| compound | system | method | remark | initial-state contribution to the In 1s binding energy shift from the average over In atoms in the defect-free film [eV] | initial-state In 1s core-level shift (CLS) from the same atom's binding energy in the pristine structure [eV] |
|---|---|---|---|---|---|
| amorphous In-Ga-Zn-O (In:Ga:Zn = 4:2:3) | In atom (bonded to 5 O; 3.67 Å from the defect) at an O vacancy with one H 3.5 Å away (charge -1; as H on metal; the missing O was bonded to 3 In and 1 Zn; the metals nearest to the vacant site are In at 1.9 Å, In at 2.2 Å, In at 2.2 Å, In at 2.4 Å and Zn at 2.9 Å) | r2SCAN | not checked against measurements; a learned potential made the glass; it may ionize in a larger cell; metals trap two of the electrons, and in HSE06 such forms are almost never as stable as charge +1; without the cell's charged background, about 0.2 eV higher per unit of positive charge; with the core hole its sign may differ | -0.18 | -0.14 |
| amorphous In-Ga-O with In:Ga = 3:1 | In atom (bonded to 6 O; 3.90 Å from the defect) at interstitial H (charge +1; as a hydroxyl; nearest metals In at 2.7 Å, In at 2.7 Å, In at 2.8 Å, Ga at 3.1 Å and In at 3.5 Å) | r2SCAN | not checked against measurements; a learned potential made the glass; without the cell's charged background, about 0.2 eV higher per unit of positive charge; with the core hole its sign may differ | -0.03 | 0.05 |
| reduced-density amorphous InGaZnO₄ (ρ = 5.53 g cm⁻³) | In atom (neighbours O at 2.07, 2.08, 2.09, 2.11 and 2.20 Å; nearest metal In at 2.98 Å; 2.6 Å from the defect) at interstitial H (charge +1; as a hydroxyl; nearest metals In at 2.5 Å, In at 2.6 Å, Ga at 2.9 Å, In at 3.2 Å and In at 3.5 Å) | r2SCAN | not checked against measurements; a learned potential made the glass; without the cell's charged background, about 0.2 eV higher per unit of positive charge; with the core hole its sign may differ | 0.39 | 0.33 |
| amorphous In-Ga-Zn oxide (In:Ga:Zn = 2:1:1) | In atom (bonded to 6 O; 3.78 Å from the defect) at an O vacancy with one H 2.9 Å away (charge -1; as H on metal; the missing O was bonded to 2 In, 1 Ga and 1 Zn; the metals nearest to the vacant site are Ga at 1.6 Å, In at 1.9 Å, Zn at 2.3 Å, In at 2.3 Å and Zn at 3.0 Å) | r2SCAN | not checked against measurements; a learned potential made the glass; it may ionize in a larger cell; metals trap two of the electrons, and in HSE06 such forms are almost never as stable as charge +1; without the cell's charged background, about 0.2 eV higher per unit of positive charge; with the core hole its sign may differ | -0.34 | -0.26 |